DFT results

compound & space group & lab value & method & result \\
\hline
NbFe$_2$B (niobium iron boride) & No. 63 & - & r²SCAN & elastic constant (C44) 146 GPa; elastic constant (C55) 175 GPa; elastic constant (C66) 175 GPa \\
Ti$_4$MnPd$_{15}$ intermetallic & No. 123 & - & r²SCAN & plasma frequency 3.05 eV; rms Fermi velocity 4.96 ×10⁵ m/s; resistivity times mean free path 29.3 ×10⁻¹⁶ Ω m²; lowest plasma frequency 2.37 eV; highest plasma frequency 3.34 eV; resistivity times mean free path along best axis 24.5 ×10⁻¹⁶ Ω m² \\
4H-AlN & P63mc & AlN (hexagonal, P63mc): refractive index 2.13 (single crystal, at 589 nm, in the basal plane), refractive index 2.2 (single crystal, at 589 nm, along c) & r2SCAN shifted to the HSE06 gap & refractive index at 589 nm (across c) 2.03; refractive index at 589 nm (along c) 2.05 \\
CrMn2B6 & Immm & - & r²SCAN & nearest neighbours (B–B) 1.76 Å; nearest neighbours (Mn–B) 2.06 Å; nearest neighbours (Cr–B) 2.10 Å \\